MoTe2, sheet, +1.5% uniaxial strain in its plane, at right angles to a shortest lattice vector, other dimensions held
functional: GGA-PBEsol
electron work function: 4.59 eV

silver difluoride, 2D sheet
functional: PBE+U
electron work function: 6.90 eV

MnFeBr4, sheet
functional: GGA-PBEsol
electron work function: 5.21 eV

Cd2SeTe, 2D sheet
functional: GGA-PBE
electron work function: 4.59 eV

NbSe2, sheet, -2.4% uniaxial strain in its plane, at right angles to a shortest lattice vector
functional: revPBE
electron work function: 5.42 eV

titanium tin selenide (TiSnSe4), 2D sheet, -0.75% in-plane biaxial strain
functional: DFT-LDA
electron work function: 5.71 eV

Mo2Se2TeS, 2D sheet, +3% in-plane biaxial strain
functional: vdW-DF-cx
electron work function: 5.28 eV

Ca2FeO3Cl, sheet, -1% biaxial strain in its plane
functional: r²SCAN
electron work function: 4.52 eV